Se3 Sn2 Te3 V1 (P3m1) by PBE+D3(BJ) -> heat of formation -0.26 eV atom⁻¹
NbWMoSi6 (Fmm2) by rev-vdW-DF2 -> heat of formation -0.34 eV atom⁻¹
Br1 Hg2 P1 (R3m) by PBE+D3 (remark: doubtful: it includes the strain energy of another functional's geometry) -> heat of formation -0.12 eV atom⁻¹
indium(II) sulfide (InS) (P-6m2) by PET-OMAD-S (machine-learned potential) (remark: doubtful: it includes the strain energy of another functional's geometry) -> heat of formation -0.53 eV atom⁻¹; vs expt.: InS (Pnnm): formation enthalpy -138.1 kJ/mol, or -0.7157 eV/atom (298.15 K)
barium aluminum zirconium oxide (BaAl2ZrO6) (R32) by LDA (remark: doubtful: it includes the strain energy of another functional's geometry) -> heat of formation -3.35 eV atom⁻¹
titanium palladium silicide (TiPdSi2) (Pmc21) by PET-OMat-S (machine-learned potential) -> heat of formation -0.49 eV atom⁻¹
bismuth iron aluminum oxide (Bi2FeAlO6) (C2/m) by WC (remark: doubtful: it includes the strain energy of another functional's geometry) -> heat of formation -1.62 eV atom⁻¹
O8 Si3 Ti1 (P3m1) by SevenNet-l3i5+D3(BJ) (machine-learned potential) -> heat of formation -2.79 eV atom⁻¹
hafnium titanium vanadium oxide (HfTiV2O8) (Cmm2) by PBE -> heat of formation -2.79 eV atom⁻¹
lead zirconate titanate 50/50 (Pb2ZrTiO6) (Amm2) by PBEsol -> heat of formation -2.49 eV atom⁻¹
niobium tungsten telluride (NbW3Te8) (P-6m2) by SCAN (remark: doubtful: it includes the strain energy of another functional's geometry) -> heat of formation -0.12 eV atom⁻¹
scandium gallium nitride (ScGa5N6) (P3m1) by r2SCAN -> heat of formation -0.79 eV atom⁻¹
cubic vanadium mononitride by AM05 -> heat of formation -1.30 eV atom⁻¹; vs expt.: formation enthalpy -52 kcal/mol, or -1.13 eV/atom (298 K)
layered perovskite Sr2VO4 by WC (remark: doubtful: it includes the strain energy of another functional's geometry) -> heat of formation -3.12 eV atom⁻¹
Mg5Au intermetallic (R32) by LDA (remark: doubtful: it includes the strain energy of another functional's geometry) -> heat of formation -0.22 eV atom⁻¹
vanadium molybdenum phosphide (VMo3P4) (Pmm2) by PBE -> heat of formation -0.73 eV atom⁻¹
Bi4SeTe5 (Cm) by PBE+D3(BJ) -> heat of formation -0.19 eV atom⁻¹
SnSiO4 (P2) by PBE (remark: doubtful: it includes the strain energy of another functional's geometry) -> heat of formation -2.04 eV atom⁻¹
Ga3PAs2 (Pmn21) by r2SCAN+D3(BJ) (remark: doubtful: it includes the strain energy of another functional's geometry) -> heat of formation -0.46 eV atom⁻¹
HfC (P63/mmc) by rSCAN (remark: doubtful: it includes the strain energy of another functional's geometry) -> heat of formation -0.92 eV atom⁻¹; vs expt.: HfC (Fm-3m): formation enthalpy -54.2 kcal/mol (298 K)
CaLu2Ni2In7 intermetallic (R-3m) by PBE -> heat of formation -0.22 eV atom⁻¹
TaNbHfN3 (Amm2) by SevenNet-0 (machine-learned potential) -> heat of formation -1.17 eV atom⁻¹
Hf6AlSiC4 (P-6m2) by PET-OMat-S (machine-learned potential) -> heat of formation -0.88 eV atom⁻¹
RuCoAl2 (P4/mmm) by LDA -> heat of formation -0.66 eV atom⁻¹